{"formula": "ZrSiC2", "sg": "R3m", "case": "(11-20) surface, 8.2 Å film", "xc": "DFT-PBEsol", "IP [eV]": 3.74}